| Formula | Space group | Case | Method | Remark | Surface energy γ [J/m^2] | experiment |
|---|---|---|---|---|---|---|
| IrRuO4 | I4_1md, tetragonal | (110) surface plane, 8.9 Å thick film | DFT (PBEsol) | - | 2.05 | - |
| ScLa2Te2S2 | I4/mmm, tetragonal | (100) surface plane, 4.8 Å thick film | HSE06 hybrid DFT | doubtful: it includes the strain energy of another functional's geometry | 0.40 | - |
| Pd2LaCaAs2 | P-3m1, trigonal | (11-20) surface plane, 6.4 Å thick film | HSE06 hybrid DFT | doubtful: it includes the strain energy of another functional's geometry | 1.22 | - |
| V2Ti3N4 | C2/m, monoclinic | (001) surface plane, 18.6 Å thick film | DFT (PBEsol) | - | 2.68 | - |
| Pt5Rh6Ta | Cmmm, orthorhombic | (010) surface plane, 5.8 Å thick film | MACE-MPA-0 (machine-learned potential) | - | 1.90 | - |
| ZnSe | R3m | (11-20) surface, 4.0 Å film | DFT (PBEsol) | - | 0.33 | ZnSe (F-43m): surface energy = 0.6 J/m² ((110) face, fracture energy, fracture experiments) |
| Ni2ScP2 | I4/mmm, tetragonal | (100) surface plane, 3.7 Å thick film | r2SCAN+rVV10 | - | 1.91 | - |
| PtGaGe | F-43m | (110) surface, 8.4 Å film | DFT (PBEsol) | - | 1.14 | - |
| PtU | R-3m, rhombohedral | (11-20) surface plane, 7.1 Å thick film | PBEsol+SOC | - | 1.89 | - |
| IrPtGe2 | P21/m | (010) surface, 7.4 Å film | WC | doubtful: it includes the strain energy of another functional's geometry | 1.72 | - |
| PdNa2H6 | Fm-3m, cubic | (111) surface plane, 8.3 Å thick film | DFT (PBEsol) | - | 0.19 | - |
| SnNb2Hf | P2_1/m, monoclinic | (010) surface plane, 3.6 Å thick film | SCAN+rVV10 | doubtful: it includes the strain energy of another functional's geometry | 2.20 | - |
| BaLaPd2Sb2 | P-3m1 | (11-20) surface, 9.1 Å film | WC | doubtful: it includes the strain energy of another functional's geometry | 0.86 | - |
| AgAuPd | C2, monoclinic | (100) surface plane, 9.2 Å thick film | BEEF-vdW | doubtful: it includes the strain energy of another functional's geometry | 0.92 | - |
| HfPd3Al2 | P-3m1 | (10-10) surface, 7.7 Å film | N12 | doubtful: it includes the strain energy of another functional's geometry | 1.82 | - |
| AlNi2Ti2 | P4/mbm, tetragonal | (100) surface plane, 10.1 Å thick film | HSE06 hybrid DFT | doubtful: it includes the strain energy of another functional's geometry | 2.50 | - |
| Mg2NF | I4_1/amd, tetragonal | (001) surface plane, 5.0 Å thick film | HSE06 hybrid DFT | - | 0.91 | - |
| NiTa2O6 | P42/mnm | (001) surface, 4.5 Å film | PET-OMat-S (machine-learned potential) | - | 2.61 | - |
| VNbO5 | P2_1/m, monoclinic | (010) surface plane, 9.2 Å thick film | PBEsol+U | doubtful: it includes the strain energy of another functional's geometry | 0.84 | - |
| ZnSr4 | I4/m, tetragonal | (101) surface plane, 11.2 Å thick film | PET-MAD-S 1.6 (machine-learned potential) | - | 0.52 | - |
| URb2O4 | I4/mmm, tetragonal | (100) surface plane, 6.5 Å thick film | PET-OMat-S (machine-learned potential) | - | 0.52 | - |
| Zn2Ni3W | P4/mmm, tetragonal | (101) surface plane, 10.3 Å thick film | MS0 | doubtful: it includes the strain energy of another functional's geometry | 2.45 | - |
| MnP-type ZrTe | Pnma, orthorhombic | (110) surface plane, 8.3 Å thick film | r2SCAN+D3(BJ)-ATM+SOC | doubtful: it includes the strain energy of another functional's geometry | 1.34 | - |
| Al3PdTa2 | P6_3/mmc, hexagonal | (10-10) surface plane, 8.9 Å thick film | HSE06 hybrid DFT | doubtful: it includes the strain energy of another functional's geometry | 2.29 | - |
| Ru2Sc3Mg | P4/mmm, tetragonal | (110) surface plane, 4.5 Å thick film | vdW-DF2 | doubtful: it includes the strain energy of another functional's geometry | 1.35 | - |
| Hg3BeS4 | I-42m, tetragonal | (100) surface plane, 14.0 Å thick film | PET-OMat-S (machine-learned potential) | - | 0.42 | - |
| Al2BAs3 | Imm2 | (010) surface, 22.8 Å film | r2SCAN meta-GGA | - | 1.09 | - |
| Nb2Ti2ZrN5 | I4mm, tetragonal | (110) surface plane, 8.7 Å thick film | DFT (PBEsol) | - | 1.37 | - |
| In2Mg | Cm, monoclinic | (010) surface plane, 8.4 Å thick film | PET-OMAD-S (machine-learned potential) | - | 0.54 | - |
| AlPt2Mg | I4/mmm, tetragonal | (100) surface plane, 10.2 Å thick film | vdW-DF-cx | doubtful: it includes the strain energy of another functional's geometry | 1.76 | - |
| Ta2ZrHfSi2 | I4mm, tetragonal | (100) surface plane, 7.6 Å thick film | PET-OMat-S (machine-learned potential) | - | 2.30 | - |
| In2K3Br5 | I4/mmm, tetragonal | (110) surface plane, 6.5 Å thick film | DFT (PBEsol) | - | 0.09 | - |